With r²SCAN, we obtain for SrCrTeO$_6$ [P312, no. 149] a bulk modulus K of 105 GPa. Calculations on RuBe4 [Cmcm] with r²SCAN yield a bulk modulus K of 174 GPa. As measured, LiBr (Fm-3m) has a bulk modulus of 23.8 GPa (rocksalt, 293 K). With r2SCAN+rVV10, we obtain for rocksalt lithium bromide a bulk modulus K of 30 GPa. With r²SCAN, we obtain for Ca$_2$Rh$_3$Si$_5$ [C2/c, no. 15] a bulk modulus K of 135 GPa.